Calculated properties

BiSbTe3 (R3m), shear strain of +4.5% between the [11-20] and [1-100] directions
functional: PBE+D3(BJ)
E_strained − E_unstrained: 5.987 meV atom⁻¹
shear stress: 1.281 GPa

wurtzite InN, +1% (11-20) biaxial strain
functional: r²SCAN
E_strained − E_unstrained: 2.051 meV atom⁻¹
average in-plane normal stress (+ tensile, − compressive): 2.261 GPa

Ta3NbC4 (Pm-3m), +1.6% biaxial strain in the (001) plane
functional: PBEsol
remark: doubtful: it includes the strain energy of another functional's geometry
E_strained − E_unstrained: 23.32 meV atom⁻¹

GaN5Sr6 (P6_3/mcm), +1% (0001) biaxial strain
functional: PBEsol
E_strained − E_unstrained: 1.908 meV atom⁻¹
average in-plane normal stress (+ tensile, − compressive): 1.550 GPa

O6Si2Zr (C222), +1.5% (001) biaxial strain
functional: PBE
E_strained − E_unstrained: 2.213 meV atom⁻¹
average in-plane normal stress (+ tensile, − compressive): 1.467 GPa

FePtPdNi (Cmmm), +1.5% biaxial strain in the (001) plane
functional: EAM (force field)
E_strained − E_unstrained: 4.699 meV atom⁻¹
average in-plane normal stress (+ tensile, − compressive): 3.915 GPa

Ni9GaAl2 (P4/mmm), +2% uniaxial strain along [100]
functional: SevenNet-l3i5 (machine-learned potential)
E_strained − E_unstrained: 1.658 meV atom⁻¹
uniaxial stress (tension positive): 2.405 GPa

ordered HfS0.25Se1.75 (P3m1), +1% (0001) biaxial strain
functional: rev-vdW-DF2
E_strained − E_unstrained: 1.990 meV atom⁻¹
average in-plane normal stress (+ tensile, − compressive): 1.357 GPa

Pd2Ni2SiGe3 (Pm), -1% biaxial strain in the (001) plane
functional: SevenNet-0 (machine-learned potential)
E_strained − E_unstrained: 1.065 meV atom⁻¹
average in-plane normal stress (+ tensile, − compressive): -1.172 GPa

AgCuNi4Sn2 (P4/mmm), -3% (100) biaxial strain
functional: SevenNet-l3i5 (machine-learned potential)
E_strained − E_unstrained: 15.28 meV atom⁻¹
average in-plane normal stress (+ tensile, − compressive): -6.165 GPa

hexagonal CK2O3, under uniaxial strain of -3% in the [0001] direction
functional: SevenNet-0+D3(BJ) (machine-learned potential)
E_strained − E_unstrained: 0.854 meV atom⁻¹
uniaxial stress (tension positive): -0.561 GPa

KSe2Ti (R3m), -3% (0001) biaxial strain
functional: PET-OMat-S (machine-learned potential)
E_strained − E_unstrained: 12.15 meV atom⁻¹
average in-plane normal stress (+ tensile, − compressive): -2.737 GPa

HfN3TiV (P3m1), +0.8% (11-20) biaxial strain
functional: SevenNet-l3i5 (machine-learned potential)
E_strained − E_unstrained: 1.209 meV atom⁻¹
average in-plane normal stress (+ tensile, − compressive): 2.433 GPa

O5SnW (Pm), under uniaxial strain of -2.4% in the [100] direction
functional: PBE
E_strained − E_unstrained: 4.208 meV atom⁻¹
uniaxial stress (tension positive): -4.227 GPa

4H-SiC (P63mc), -0.8% uniaxial strain along [0001]
functional: PBEsol
E_strained − E_unstrained: 1.135 meV atom⁻¹
uniaxial stress (tension positive): -4.329 GPa

Bi2Pt2SrZr (R3m), (0001) in-plane biaxial strain of +2.25%, no out-of-plane cell relaxation
functional: PET-MAD-S 1.6 (machine-learned potential)
E_strained − E_unstrained: 14.68 meV atom⁻¹
average in-plane normal stress (+ tensile, − compressive): 3.821 GPa

Nb (Im-3m), -0.75% (001) biaxial strain
functional: GFN1-xTB (tight binding)
E_strained − E_unstrained: 0.762 meV atom⁻¹
average in-plane normal stress (+ tensile, − compressive): -0.999 GPa

Al2InP3 (P3m1), under uniaxial strain of -1% in the [1-100] direction
functional: LDA
E_strained − E_unstrained: 0.755 meV atom⁻¹
uniaxial stress (tension positive): -1.112 GPa

ordered SnS1.5Se0.5 (P3m1), shear strain of +1.5% between the [11-20] and [1-100] directions
functional: PBE+D3(BJ)
E_strained − E_unstrained: 0.711 meV atom⁻¹
shear stress: 0.656 GPa

NiAs-type CuSn, under uniaxial strain of -3% in the [0001] direction
functional: LDA
remark: doubtful
E_strained − E_unstrained: 8.017 meV atom⁻¹

CsTlCl3 (Fm-3m), -2% uniaxial strain along [111]
functional: PET-OMAD-S (machine-learned potential)
E_strained − E_unstrained: 0.335 meV atom⁻¹
uniaxial stress (tension positive): -0.192 GPa

ordered Cd0.5Zn0.5O (P3m1), -0.5% (0001) biaxial strain
functional: PET-MAD-S 1.6 (machine-learned potential)
E_strained − E_unstrained: 0.310 meV atom⁻¹
average in-plane normal stress (+ tensile, − compressive): -0.721 GPa

ordered Ge0.75Si1.25C (Pm), -1.6% (100) biaxial strain
functional: PBE
remark: doubtful
E_strained − E_unstrained: 4.039 meV atom⁻¹

MgZnSi2O6 (Cm), +1% biaxial strain in the (100) plane
functional: PET-OMAD-S (machine-learned potential)
E_strained − E_unstrained: 1.842 meV atom⁻¹
average in-plane normal stress (+ tensile, − compressive): 2.839 GPa